1. gas-phase bond cleavage in GeHBr⁻ yielding GeH + Br⁻: ωB97M-V//ωB97X-D3(BJ) (remark: not checked against measurements) D(0 K) 1.50 eV
2. the gas-phase dissociation ZnMe(OAc)⁺ → ZnMe⁺ + OAc: ωB97M-V//ωB97X-D3(BJ) (remark: not checked against measurements) D(0 K) 2.25 eV
3. gas-phase dissociation GeCl3(OEt)⁻ → GeCl2(OEt)⁻ + Cl: ωB97M-V//ωB97X-D3(BJ) (remark: not checked against measurements) D(0 K) 1.93 eV
4. gas-phase dissociation MoO(Me-amd)2⁻ → MoO(Me-amd) + Me-amd⁻, Me-amd: N,N'-dimethylacetamidinato: ωB97M-V//ωB97X-D3(BJ) (remark: not checked against measurements; the ion is at best metastable; a dipole-bound anion wouldn't show in this basis) D(0 K) 2.35 eV
5. reaction Si2H5⁺(g) → SiH2(g) + SiH3⁺(g): ωB97M-V//ωB97X-D3(BJ) (remark: not checked against measurements) D(0 K) 2.78 eV
6. loss of neutral NH2 from TiCl3(NH2)⁻ to form TiCl3⁻ in the gas phase: ωB97M-V//ωB97X-D3(BJ) (remark: not checked against measurements; unsure, as CCSD(T) disagrees) D(0 K) 3.47 eV
7. the gas-phase dissociation GeH2(OH)⁺ → GeH(OH) + H⁺: ωB97M-V//ωB97X-D3(BJ) (remark: not checked against measurements) D(0 K) 7.70 eV
8. gas-phase fragmentation of precursor ion Si(SH)4⁺ to product ion Si(SH)3⁺ and neutral SH: ωB97M-V//ωB97X-D3(BJ) (remark: not checked against measurements) D(0 K) 1.27 eV
9. dissociation of RuBr2⁻ into RuBr⁻ and Br in the gas phase: ωB97M-V//ωB97X-D3(BJ) (remark: not checked against measurements) D(0 K) 4.72 eV
10. reaction MoCl(CO)⁺(g) → MoCl(g) + CO⁺(g): ωB97M-V//ωB97X-D3(BJ) (remark: not checked against measurements) D(0 K) 7.62 eV
11. loss of neutral OH from CoF2(OH)⁻ to form CoF2⁻ in the gas phase: ωB97M-V//ωB97X-D3(BJ) (remark: not checked against measurements) D(0 K) 3.44 eV
12. gas-phase dissociation Ru(allyl)2(CO)⁺ → Ru(allyl)(CO)⁺ + allyl: ωB97M-V//ωB97X-D3(BJ) (remark: not checked against measurements) D(0 K) 2.99 eV
13. gas-phase dissociation (CF3)2CHOH⁻ (rearranged) → (CF3)2COH⁻ + H, parent molecule: hexafluoroisopropanol: ωB97M-V//ωB97X-D3(BJ) (remark: not checked against measurements) D(0 K) 2.09 eV
14. unimolecular decomposition of the free SiF3(NH3) cation to F + SiF2(NH3)⁺: ωB97M-V//ωB97X-D3(BJ) (remark: not checked against measurements) D(0 K) 6.81 eV
15. GaClBr2⁺ → Br⁺ + GaClBr in the gas phase: ωB97M-V//ωB97X-D3(BJ) (remark: not checked against measurements) D(0 K) 4.63 eV
16. gas-phase dissociation Ir(allyl)(CO)⁻ → Ir(CO) + allyl⁻: ωB97M-V//ωB97X-D3(BJ) (remark: not checked against measurements) D(0 K) 3.54 eV
17. gas-phase dissociation SeEtF⁻ → SeEt + F⁻: ωB97M-V//ωB97X-D3(BJ) (remark: not checked against measurements) D(0 K) 1.01 eV
18. gas-phase dissociation BMe2(AsH3)⁺ → BMe(AsH3)⁺ + CH3: ωB97M-V//ωB97X-D3(BJ) (remark: not checked against measurements) D(0 K) 4.85 eV
19. gas-phase dissociation ZrCp(NMe2)⁻ → ZrCp⁻ + NMe2: ωB97M-V//ωB97X-D3(BJ) (remark: not checked against measurements; a ground state's spin is unsure; spin-contaminated) D(0 K) 3.39 eV
20. GeH2(CO)⁺ → H⁺ + GeH(CO) in the gas phase: ωB97M-V//ωB97X-D3(BJ) (remark: not checked against measurements) D(0 K) 7.68 eV
21. gas-phase dissociation BBr3(py)⁺ → BBr3⁺ + pyridine, py: pyridine: ωB97M-V//ωB97X-D3(BJ) (remark: not checked against measurements) D(0 K) 2.93 eV
22. gas-phase dissociation Zn(CH2SiMe3)Cl⁻ → Zn(CH2SiMe3)⁻ + Cl: ωB97M-V//ωB97X-D3(BJ) (remark: not checked against measurements) D(0 K) 3.97 eV
23. the gas-phase dissociation Mo(cod)⁻ → Mo⁻ + cod, cod: 1,5-cyclooctadiene: ωB97M-V//ωB97X-D3(BJ) (remark: not checked against measurements; far from the other functionals; a ground state's spin is unsure; spin-contaminated) D(0 K) 1.44 eV
24. the gas-phase dissociation Hf(OiPr)4⁻ → Hf(OiPr)3⁻ + OiPr: ωB97M-V//ωB97X-D3(BJ) (remark: not checked against measurements; the ion is at best metastable) D(0 K) 4.21 eV
25. the gas-phase dissociation CH2OMe⁺ → HCHO⁺ + CH3, parent molecule: methoxymethyl radical: ωB97M-V//ωB97X-D3(BJ) (remark: not checked against measurements) D(0 K) 4.19 eV
26. reaction BCl(OH)⁺(g) → BCl(g) + OH⁺(g): ωB97M-V//ωB97X-D3(BJ) (remark: not checked against measurements) D(0 K) 10.58 eV
27. the gas-phase dissociation CH2SiMe3⁺ (rearranged) → CH3Si(CH2)CH3⁺ + CH3, parent molecule: trimethylsilylmethyl radical: ωB97M-V//ωB97X-D3(BJ) (remark: not checked against measurements) D(0 K) 3.60 eV
28. gas-phase dissociation IrCp(NCMe)⁺ → Ir(NCMe) + Cp⁺, NCMe: acetonitrile: ωB97M-V//ωB97X-D3(BJ) (remark: not checked against measurements) D(0 K) 6.21 eV
29. SeOF⁺ → O⁺ + SeF in the gas phase: ωB97M-V//ωB97X-D3(BJ) (remark: not checked against measurements) D(0 K) 8.16 eV
30. gas-phase dissociation TiF4(NH3)⁺ (in loosely held pieces) → TiF3(NH3) + F⁺: ωB97M-V//ωB97X-D3(BJ) (remark: not checked against measurements) D(0 K) 12.38 eV
31. gas-phase dissociation Sn(CH2Ph)Cl3⁻ → Sn(CH2Ph)Cl2 + Cl⁻: ωB97M-V//ωB97X-D3(BJ) (remark: not checked against measurements) D(0 K) 2.01 eV
32. gas-phase dissociation Ni(CO)3(thf)⁺ → Ni(CO)3⁺ + THF, thf: tetrahydrofuran: ωB97M-V//ωB97X-D3(BJ) (remark: not checked against measurements; the double hybrid and the other functionals disagree) D(0 K) 1.47 eV